When the reaction [C4H9S]* + HfCp2Cl2 → Cl* + [C4H9S]Hf(C5H5)2Cl (HfCp2Cl2 = dichlorobis(cyclopentadienyl)hafnium) at a full inhibitor layer of butanethiol (bound by BuSH + OH* → C4H9S* + H2O; 3.3 per nm²) on amorphous HfO2 surface with an OH density of 6.7 nm⁻² (1.19 nm² periodic slab, gas held at 10 Pa) is calculated with transition-state theory on rev-vdW-DF2//r²SCAN+rVV10 (remark: not checked against measurements; an unconfirmed saddle; one patch of a glass that a learned potential made; the separated products may be too high; with estimated vibrations), the log10 of the net turnover frequency in s⁻¹ at 150 °C, neglecting competing reactions is -7.1, the log10 of the net turnover frequency in s⁻¹ at 250 °C, neglecting competing reactions is -6.2 and the log10 of the net turnover frequency in s⁻¹ at 350 °C, neglecting competing reactions is -5.6.
We ran transition-state theory on r²SCAN+rVV10 on the reaction MoO2Br2 → MoO2Br* + Br* on bare Pt(111) (1.07 nm² cell, gas at 10 Pa) (remark: this method missed its lab check on sticking probabilities; its electronic state is in doubt; the adsorbed molecule has a nearly broken bond; the product can fall back, so it assumes a further step that takes 1 s) and found that its log10 of the net turnover frequency in s⁻¹ at 150 °C, neglecting competing reactions is 1.8, its log10 of the net turnover frequency in s⁻¹ at 250 °C, neglecting competing reactions is 3.4, its log10 of the net turnover frequency in s⁻¹ at 350 °C, neglecting competing reactions is 3.2 and its log10 of the net turnover frequency in s⁻¹ at 450 °C, neglecting competing reactions is 2.7.
When the reaction [C5H7O2]* + HfCp(NMe2)3 → NMe2* + [C5H7O2]Hf(C5H5)(NMe2)2 (HfCp(NMe2)3 = (cyclopentadienyl)tris(dimethylamido)hafnium) at a full inhibitor layer of acetylacetone (enol) (bound by Hacac + NH2* → C5H7O2* + NH3; 3.4 per nm²), less one molecule per cell, on a-Si3N4 slab terminated by NH2 (4.3 nm⁻²) and NH (4.3 nm⁻²) (1.16 nm² periodic slab, gas held at 10 Pa) is calculated with transition-state theory on r²SCAN+rVV10 (remark: not checked against measurements; from a constrained structure, not a true saddle; its edge-sharing tetrahedra may be unusually reactive; one patch of a glass that a learned potential made; the final products' energy is unknown; the slab has a lower form; with estimated vibrations), the log10 of the net turnover frequency in s⁻¹ at 150 °C, neglecting competing reactions is -45.8, the log10 of the net turnover frequency in s⁻¹ at 250 °C, neglecting competing reactions is -37.8 and the log10 of the net turnover frequency in s⁻¹ at 350 °C, neglecting competing reactions is -32.4.
When the reaction Mo(PhEt)2 → Mo(PhEt)* + PhEt* (Mo(PhEt)2 = bis(ethylbenzene)molybdenum) at a full inhibitor layer of butanal (bound by butanal → C4H7O* + ½ H2; 5.9 per nm²) on clean molybdenum (110) surface (1.54 nm² periodic slab, gas held at 10 Pa) is calculated with transition-state theory on rev-vdW-DF2//r²SCAN+rVV10 (remark: not checked against measurements; a surface atom is drawn up, over an unknown barrier; from a constrained structure, not a true saddle; the final products' energy is unknown; with estimated vibrations), the log10 of the net turnover frequency in s⁻¹ at 150 °C, neglecting competing reactions is -98.2, the log10 of the net turnover frequency in s⁻¹ at 250 °C, neglecting competing reactions is -79.6 and the log10 of the net turnover frequency in s⁻¹ at 350 °C, neglecting competing reactions is -67.0.
We ran transition-state theory on r²SCAN+rVV10 on the reaction Hf(OtBu)4 → Hf(OtBu)3* + OtBu* (Hf(OtBu)4 = tetrakis(tert-butoxo)hafnium) on amorphous Al2O3 surface with an OH density of 7.2 nm⁻² (2.22 nm² periodic slab, gas held at 10 Pa) (remark: this method missed its lab check on sticking probabilities; includes a surface proton's move; one patch of a glass that a learned potential made; other bonds change too; the product can fall back, so it assumes a further step that takes 1 s; the saddle may be that of another motion; the slab has a lower form; with estimated vibrations) and found that its log10 of the net turnover frequency in s⁻¹ at 150 °C, neglecting competing reactions is -0.4, its log10 of the net turnover frequency in s⁻¹ at 250 °C, neglecting competing reactions is -0.6, its log10 of the net turnover frequency in s⁻¹ at 350 °C, neglecting competing reactions is -3.6 and its log10 of the net turnover frequency in s⁻¹ at 450 °C, neglecting competing reactions is -5.8.
When the reaction O-H* + HfCl4 → O-HfCl3* + HCl at a full inhibitor layer of acetic acid (bound by AcOH + OH* → C2H3O2* + H2O; 3.4 per nm²), less one molecule per cell, on amorphous WO3 with an OH density of 4.1 nm⁻², as a model of native W oxide (1.46 nm² periodic slab, gas held at 10 Pa) is calculated with transition-state theory on r²SCAN+rVV10 (remark: not checked against measurements; a structure isn't fully relaxed; one patch of a glass that a learned potential made; other bonds change too; with estimated vibrations), the log10 of the net turnover frequency in s⁻¹ at 150 °C, neglecting competing reactions is 2.3, the log10 of the net turnover frequency in s⁻¹ at 250 °C, neglecting competing reactions is 3.9 and the log10 of the net turnover frequency in s⁻¹ at 350 °C, neglecting competing reactions is 3.9.
We ran transition-state theory on r²SCAN+rVV10 on the reaction Mo(CO)6 → Mo(CO)5* + CO* at a full inhibitor layer of (dimethylamino)trimethylsilane (bound by SiMe3(NMe2) → SiC5H14N* + ½ H2; 2.0 per nm²) on clean tungsten (110) surface (1.48 nm² periodic slab, gas held at 10 Pa) (remark: not checked against measurements; from a constrained structure, not a true saddle; the inhibitors move aside, over an unknown barrier; the rate leaves out the wait in a deeper state, so may be far too fast; the top may be a constrained point on the way into the layer; with estimated vibrations) and found that its log10 of the net turnover frequency in s⁻¹ at 150 °C, neglecting competing reactions is 4.0, its log10 of the net turnover frequency in s⁻¹ at 250 °C, neglecting competing reactions is 3.2 and its log10 of the net turnover frequency in s⁻¹ at 350 °C, neglecting competing reactions is 2.4.
We ran transition-state theory on optB88-vdW//r²SCAN+rVV10 on the reaction aniline → NHPh* + H* (by N-H scission) on clean ruthenium (0001) surface (1.01 nm² periodic slab, gas held at 10 Pa) (remark: r2SCAN+rVV10 missed its lab check on sticking probabilities; assumes that the H is carried off; with estimated vibrations) and found that its log10 of the net turnover frequency in s⁻¹ at 150 °C, neglecting competing reactions is 4.0, its log10 of the net turnover frequency in s⁻¹ at 250 °C, neglecting competing reactions is 4.4, its log10 of the net turnover frequency in s⁻¹ at 350 °C, neglecting competing reactions is 4.3 and its log10 of the net turnover frequency in s⁻¹ at 450 °C, neglecting competing reactions is 4.3.
When the reaction [C2H6N]* + Mo(PhEt)2 → [C2H6N]Mo(PhEt)* + PhEt (Mo(PhEt)2 = bis(ethylbenzene)molybdenum) at a full inhibitor layer of bis(dimethylamino)dimethylsilane (bound by SiMe2(NMe2)2 → SiC4H12N* + C2H6N*; 1.1 per nm²), less one molecule per cell, on clean TiN(100) surface (1.78 nm² periodic slab, gas held at 10 Pa) is calculated with transition-state theory on optB88-vdW//r²SCAN+rVV10 (remark: not checked against measurements; a structure isn't fully relaxed; from a constrained structure, not a true saddle; its electronic state is in doubt; the separated products may be too high; the true top may be higher; with estimated vibrations), the log10 of the net turnover frequency in s⁻¹ at 150 °C, neglecting competing reactions is -15.5, the log10 of the net turnover frequency in s⁻¹ at 250 °C, neglecting competing reactions is -12.9 and the log10 of the net turnover frequency in s⁻¹ at 350 °C, neglecting competing reactions is -11.1.
We ran transition-state theory on HSE06-D3(BJ)//r²SCAN+rVV10 on the reaction O-H* + CCTBA → O-Co2(CO)6(C6H10·H)* (CCTBA = dicobalt hexacarbonyl tert-butylacetylene) on amorphous SiO2 surface with an OH density of 4.1 nm⁻² (1.45 nm² periodic slab, gas held at 10 Pa) (remark: r2SCAN+rVV10 missed its lab check on sticking probabilities; one patch of a glass that a learned potential made; the adsorbed and transition states count from slightly different forms of the surface; the product can fall back, so it assumes a further step that takes 1 s; the reference surface relaxed to a lower form; the slab has a lower form; with estimated vibrations) and found that its log10 of the net turnover frequency in s⁻¹ at 150 °C, neglecting competing reactions is -10.3, its log10 of the net turnover frequency in s⁻¹ at 250 °C, neglecting competing reactions is -11.4, its log10 of the net turnover frequency in s⁻¹ at 350 °C, neglecting competing reactions is -12.2 and its log10 of the net turnover frequency in s⁻¹ at 450 °C, neglecting competing reactions is -12.8.
We ran transition-state theory on HSE06-D3(BJ)//r²SCAN+rVV10 on the reaction O-[C3H9Si]* + Hf(NMe2)4 → O-Hf(NMe2)3* + [C3H9Si]NMe2 (Hf(NMe2)4 = tetrakis(dimethylamido)hafnium) at a full inhibitor layer of (dimethylamino)trimethylsilane (bound by SiMe3(NMe2) + H* → SiC3H9* + C2H7N; 2.7 per nm²) on amorphous MoO3 with 4.1 OH/nm² (model of the native oxide on Mo) (1.46 nm² periodic slab, gas held at 10 Pa) (remark: not checked against measurements; a structure isn't fully relaxed; from a constrained structure, not a true saddle; its electronic state is in doubt; one patch of a glass that a learned potential made; with estimated vibrations) and found that its log10 of the net turnover frequency in s⁻¹ at 150 °C, neglecting competing reactions is -24.5, its log10 of the net turnover frequency in s⁻¹ at 250 °C, neglecting competing reactions is -20.5 and its log10 of the net turnover frequency in s⁻¹ at 350 °C, neglecting competing reactions is -17.8.
We ran transition-state theory on rev-vdW-DF2//r²SCAN+rVV10 on the reaction HfI4 → HfI3* + I* at a full inhibitor layer of acetic acid (bound by AcOH → C2H3O2* + ½ H2; 6.7 per nm²) on clean copper (111) surface (1.48 nm² periodic slab, gas held at 10 Pa) (remark: not checked against measurements; a higher saddle may lie on the way; from a constrained structure, not a true saddle; the inhibitors move aside, over an unknown barrier; the top may be a constrained point on the way into the layer; with estimated vibrations) and found that its log10 of the net turnover frequency in s⁻¹ at 150 °C, neglecting competing reactions is -8.1, its log10 of the net turnover frequency in s⁻¹ at 250 °C, neglecting competing reactions is -6.9 and its log10 of the net turnover frequency in s⁻¹ at 350 °C, neglecting competing reactions is -6.1.
We ran transition-state theory on ωB97M-V//r²SCAN+rVV10 on the reaction Si-H* + Ru(dmbd)(CO)3 → Si-Ru(CO)3(dmbd·H)* (Ru(dmbd)(CO)3 = tricarbonyl(2,3-dimethylbutadiene)ruthenium) on 2×1-reconstructed Si(100) with both atoms of each dimer terminated by one H apiece (1.18 nm² periodic slab, gas held at 10 Pa) (remark: r2SCAN+rVV10 missed its lab check on sticking probabilities; the product can fall back, so it assumes a further step that takes 1 s; the saddle may be that of another motion) and found that its log10 of the net turnover frequency in s⁻¹ at 150 °C, neglecting competing reactions is -13.0, its log10 of the net turnover frequency in s⁻¹ at 250 °C, neglecting competing reactions is -11.1, its log10 of the net turnover frequency in s⁻¹ at 350 °C, neglecting competing reactions is -11.2 and its log10 of the net turnover frequency in s⁻¹ at 450 °C, neglecting competing reactions is -11.5.